{"formula": "Ca1 Ni1 Ru1 Si2(1 0 0) surface", "sg": "I-4m2", "case": "thickness t = 5.9 Å", "xc": "DFT (PBEsol)", "work function [eV]": 4.25}
{"formula": "W3MoN4", "sg": "Pmn21", "case": "neutral N vacancy (next to 1 Mo and 5 W), 32-atom cell, from the pure elements", "xc": "r2SCAN meta-GGA", "formation energy [eV]": -0.14}